a free-standing (111) film of 5 cation layers cut from monoclinic (P21/c) ZrO2, with 3 H2O taken up on each face per 49 Å² cell by PBEsol on r²SCAN+rVV10 geometries (remark: not checked against measurements; sensitive to the arrangement of H) -> magnitude of the vacuum-level step across the film 0.00 eV
reaction of the silicon oxynitride model cluster Si(NH2)(OH)2-OSiH3 with aqueous HF2⁻ to break the Si–O bond, 3 extra explicit H2O, [etchant] = 1 M, associative pathway by ωB97M-V/SMD//B3LYP-D4 (remark: this method missed its lab check) -> ΔG of the reactant complex vs. separated reactants (25 °C) 12.9 kJ/mol, free energy of the Si–F bond-forming transition state TS1 relative to the isolated reactants at 25 °C 38.0 kJ/mol, relative free energy ΔG of the adduct IM1 at 25 °C (separated reactants taken as zero) -28.7 kJ/mol, G_rel(TS2) at 25 °C (Si–F bond making, isolated reactants = 0) 21.5 kJ/mol, free energy of intermediate 2 (an adduct) with respect to the isolated reactants at 25 °C -25.4 kJ/mol, ΔG(TS3, Si–O cleavage) vs. separated reactants at 25 °C 31.4 kJ/mol
amorphous InGaZnO4 of low density (5.24 g/cm³), O atom (bonded to 1 In and 2 Ga; 3.35 Å from the defect) at interstitial H (charge -1; as a hydroxyl; nearest metals Ga at 2.5 Å, Ga at 2.7 Å, In at 2.7 Å, Ga at 3.3 Å and Zn at 3.3 Å) by HSE06 on r²SCAN geometries (remark: such values missed their lab check; a learned potential made the glass; metals trap two of the electrons, and in HSE06 such forms are almost never as stable as charge +1; includes a lasting rearrangement of the glass) -> ¹⁷O C_Q 5.08 MHz
Si(100) 2×1 with each dimer OH-capped on one atom and H-capped on the other, the OH-capped atoms all on the same side of the row, etch step (*Si)2(*SiH)Si(OH) + HF(g) → (*Si)2SiF(OH) + *SiH2 (HF breaking the Si-Si dimer bond), surface unit cell of 1.18 nm² by r²SCAN+rVV10 (remark: this method missed its lab check on barriers; a higher saddle may lie on the way; a lower path may exist) -> intrinsic activation energy (relative to the adsorbed reactant) 1.83 eV, transition state energy with respect to the separated reactants 1.10 eV, backward reaction barrier 2.61 eV
C2H4* → 2 CH2* on Mo(111) by RPBE//rev-vdW-DF2 (remark: not checked against measurements) -> reaction energy E_rxn, non-interacting separate adsorbates 0.18 eV
amorphous SiO2 surface with an OH density of 4.1 nm⁻², reaction Mo(PhEt)2 → Mo(PhEt)* + PhEt (Mo(PhEt)2 = bis(ethylbenzene)molybdenum), 1.45 nm² surface unit cell by r²SCAN+rVV10 (remark: this method missed its lab check on barriers; a lower path may exist; from a constrained structure, not a true saddle; one patch of a glass that a learned potential made; the slab has a lower form) -> E_a from the adsorbed state 2.35 eV, E_TS relative to the separated reactants 1.10 eV
V_O in a-In-Zn-O (In:Zn = 1:1), independent structural model 7 with 162 atoms by DFT-HSE06 (remark: a learned potential made the glass; not checked against measurements; corrected for the glass's own relaxation) -> long-range E_m from the lowest-energy site in the +2 charge state 1.44 eV
missing oxygen atom in amorphous In-Ga-Zn oxide with In, Ga and Zn in the atomic ratio 1:2:1 by HSE06 (relaxed in HSE06) (remark: a learned potential made the glass; not checked against measurements; the RPA puts such levels lower in energy) -> standard deviation among samples of the (+2/0) adiabatic transition level, each charge's most stable site 0.19 eV
Rh(CH2CHCH2)(CH2CHCH) adsorption on Si-terminated MnP-type RhSi(011), axes ordered b < a < c by rev-vdW-DF2 (remark: some starts fell apart, so it may be short-lived) -> shortest interfacial Rh–Si bond, adsorbate Rh to surface Si 2.37 Å, minimum Rh-Rh bond length between adsorbate and surface 2.75 Å, shortest interfacial C–Si bond, adsorbate C to surface Si 1.87 Å, shortest interfacial C–Rh bond, adsorbate C to surface Rh 2.21 Å, d_max(Rh-C) within the adsorbate 2.50 Å, largest C-C bond length inside the adsorbate 1.50 Å
lone ruthenium atom on a free-standing one-layer 1H-MoS2 membrane with one missing S atom in the top face, landing site when arriving from above by r²SCAN+rVV10 (remark: this method missed its lab check) -> out-of-plane position relative to the sheet centre plane 1.92 Å
gas-phase reaction Al(CH3CH(CH2)CH3)2(CH2CHCH2) → Al(CH3CH(CH2)CH3)(CH2CHCH2)(CH3CHCH2) + CH3 by a collision-limit estimate on r²SCAN-D4//PBE0-D3(BJ) with Lindemann falloff (remark: not checked against measurements) -> log10 of the upper-bound rate coefficient in s⁻¹ (300 °C, 100 Pa N2 buffer gas) -7.2
8.9° [111] asymmetric tilt grain boundary (0 1 -1)/(1 5 -6) in fcc Ir by DFT-r2SCAN -> interfacial excess volume per unit area 0.25 Å, closest Ir-Ir approach 2.38 Å